Computed values

Task: estimate the r2SCAN meta-GGA result for VPd12 [Im-3, #204].
Answer: calculated electronic band gap 0.00 eV